Within r²SCAN, tetragonal Zr$_{4}$PtAg (P4/mmm, no. 123) is found to have an a-axis lattice constant of 3.333 angstrom and a unit cell dimension c of 11.18 angstrom.